DFT results

r²SCAN run on monoclinic Sr2YSnN3 [#11] finished: calculated density = 5.46 g/cc, E_hull (compound itself excluded from the hull) = 19 meV/atom, crystal binding energy relative to isolated atoms = 4.67 eV/atom
r2SCAN+rVV10 run on TaNbSb2 [Imm2] finished: magnetic moment = 0.0 μ_B/atom
r2SCAN+rVV10 run on orthorhombic AlSbSiO6 [#19] finished: theoretical band-gap energy = 2.6 eV
r²SCAN run on rhombohedral Ce2H4Se [#166] finished: volume per atom = 15 A^3/atom